Simulation summary

[rVV10] Mo4AlC2As [No. 187] (remark: doubtful: it includes the strain energy of another functional's geometry): formation energy from the elements = -0.04 eV atom⁻¹
[HSE] TlTeS [P1], +2.25% biaxial strain in the (001) plane: V/N = 33.6 Å³ per atom
[LDA] SnSc4Te7 [P-3m1]: V/N = 28.0 Å³ per atom
[HSE] Mg3CdO4 [No. 47], [100] axis strained uniaxially by +0.75%: V/N = 10.4 Å³ per atom